Computed values

Co substituting for Si at the (113) twin boundary in C54 TiSi2, one solute atom per 0.72 nm², with a the shortest axis and c the longest / RPBE (remark: not checked against measurements; the fracture surfaces are metastable; a lower, rearranged form isn't counted; may depend strongly on the coverage) / Rice-Wang change in the work of separation per solute atom (negative if embrittling) (solute left where the cleavage finds it) 0.85 eV
monoclinic hafnium dioxide, Al-for-Hf substitution neighboring a La-for-Hf substitution, charge -1, spin 1/2, about C1 symmetry, nucleus: Hf with 7 O at 2.02 to 2.32 Å, 2.13 Å from the atom with the most spin / r2SCAN on HSE06 geometries (remark: this charge is never the stable one) / net spin on the atom (in its Voronoi cell) -0.015 electrons
gallium mononitride, Zn-for-Ga substitution neighboring a N monovacancy, charge +1, spin 1/2, about Cs symmetry, nucleus: N with 4 Ga at 1.90 to 1.98 Å, 1.9 Å from the atom with the most spin, mean of 2 alike / r2SCAN on HSE06 geometries (remark: this charge is never the stable one; in a test radical the isotropic part was over 25% off the all-electron value) / isotropic ¹⁴N hyperfine coupling a 6.96 MHz / axial ¹⁴N hyperfine coupling b (A∥ = a + 2b) 1.84 MHz
a shorted capacitor of polar (Pca21) Hf0.5Zr0.5O2 (001) between Ti-ended TiN(111) electrodes, 8 cation planes thick, ordered alloy, rock-salt TiN strained to fit the film, abrupt single-domain model, polarization counted from cubic fluorite, with La in place of all the outermost cations and 1/2 O removed for each outermost cation at its top interface, polarized away from the top interface / r2SCAN+rVV10 (remark: not checked against measurements; the film became distorted at an interface) / out-of-plane polarization in the film's middle as a share of the bulk's 75 %
CH<sub>3</sub>CH(CH<sub>3</sub>)OH(ads) → CH<sub>3</sub>CH(CH<sub>2</sub>)OH(ads) + H(ads) on Ru(0001) at a F precoverage of 11.8 nm⁻², 1.02 nm² of surface per periodic cell / r2SCAN+rVV10//rev-vdW-DF2 (remark: the same calculation in rev-vdW-DF2 missed its lab check on clean surfaces' barriers; the barrier may be too high, as the path starts above the reactants' lowest state; any barrier to entering the layer is left out) / energy of the transition state relative to the gas-phase reactant -0.29 eV
tantalum(III) nitride (space group No. 189), Os interstitial / r2SCAN (remark: not checked against measurements; may not be converged with the cell's size) / solution energy (against bulk Os) 8.75 eV
tetragonal (P42/nmc) HfO2 with Nd on 6.25% of the cation sites and compensating vacancies on 1.56% of the O sites, clamped to the polar phase's (001) plane at 0% biaxial strain, in its own lowest orientation, one quasi-random Hf30Nd2O63 cell / r2SCAN (remark: not checked against measurements; the tetragonal cell is distorted, and is tetragonal only on average; 4f levels left out) / calculated band gap (counting any defect levels) 4.5 eV
P21/c-phase Hf<sub>0.5</sub>Zr<sub>0.5</sub>O<sub>2</sub> with 6.25% of the cation sites taken by Al and 3.12% of the anion sites taken by F, zero stress, one Hf<sub>15</sub>Zr<sub>15</sub>Al<sub>2</sub>O<sub>62</sub>F<sub>2</sub> special quasirandom structure (SQS) / r2SCAN+rVV10 / monoclinic angle 99.0 degrees / volume per cation site 34.50 Å³